Crystal, Symmetry, System, experiment, Functional, Formation energy [eV per atom]
ThTeSe, R-3m, -, -, r²SCAN+rVV10, -1.66
U3NbSb5, P63/mcm, -, -, r²SCAN, -0.60
ZnCoF6, R-3, -, -, r²SCAN+U, -2.07
Sb2O3, Cmcm, -, Sb4O6 (phase not stated): formation enthalpy -1418.1 kJ/mol (298 K), GGA-PBE, -1.25
CsAg5TeS2, P4/mmm, -, -, r²SCAN+rVV10, -0.38
Sc3TiAs2, P4/mmm, -, -, GGA-PBE, -0.96
LiAu2As, C2, -, -, GGA-PBE, -0.33
AgInGeSe4, I-4, -, -, HSE06+D3, -0.43
ScAl2Cr3S8, R-3m, -, -, r²SCAN, -1.26
MnCl, R-3m, -, -, r²SCAN+U+rVV10, -1.03
SnBi2, R-3m, -, -, r²SCAN, 0.04
Mn2Ir2Al, R-3m, -, -, r²SCAN, -0.62
K3Ti4F18, R3, -, -, r²SCAN, -3.57
RuIr2Zn, P-6m2, -, -, GGA-PBE, -0.08
NiGeSe, Pca21, -, -, GGA-PBE, -0.30
Ti5Zn4B10, P3m1, -, -, GGA-PBE, -0.72
Li2RhPb, P4/nmm, -, -, r²SCAN, -0.34
CsHgBr3, P63/mmc, -, -, r²SCAN+rVV10, -1.17
ZnMo2O4, Fd-3m, -, -, r²SCAN+U, -1.88
Ba2GaNbO6, Fm-3m, no spin, -, r²SCAN, -2.94
Ti2Be3Ga, R-3m, no spin, -, r²SCAN, -0.30
Mn4Co3Al, R3m, -, -, r²SCAN, -0.25
LuO(NO3), Pcca, -, -, r²SCAN+D4, -1.83
KGaS2, I-42d, -, -, r²SCAN, -1.19
ordered Hf0.5Zr0.5I3, Pmm2, -, -, r²SCAN+rVV10, -1.06
BiSb3Te3, R3m, -, -, r²SCAN+rVV10, -0.13
MgVO2(OH)2, P21212, -, -, r²SCAN+D3, -2.17
Li6BN3, P63/m, -, -, r²SCAN, -0.68
GdPtCu2Zn2, C2221, -, -, r²SCAN+rVV10, -0.51
NiMnTe, F-43m, -, -, GGA-PBE, -0.09
SrLaMnFeO6, R3, -, -, r²SCAN+U, -2.72
ordered PdBr0.5Cl1.5, P-1, -, -, r²SCAN+rVV10, -0.59